1. Si(100)-(2×1), with one H on each dimer atom, then modified (added HF: 1.7 per nm²), recoil ejection of F from the surface, kick along the outward normal to the F atom, which has 1 F-Si bond to the surface and lies 0.13 Å below the highest atom, 1.18 nm² cell at 0 K: r²SCAN+rVV10 on r²SCAN geometries (remark: the same calculation in r2SCAN missed its lab check on differences between elements' cohesive energies) unrelaxed removal energy of neutral F (all atoms fixed) 6.33 eV